Simulation summary

formula & system & functional & remark & average length of the stretching bonds [Å] \\
\hline
(101) surface of α-cristobalite SiO$_2$ with 4.9 Q³ silanols/nm² & band of the C-H stretch of CH3 bonded to N (2 modes per cell) at the reacting site after the step O-HfCl3* + Me2NNH2 → O-HfCl2(NHNMe2)* + HCl (earlier: HfCl4 binds at O-H and loses Cl as HCl), 1.6 nm² cell & PBEsol & the product may have lower forms & 1.103 \\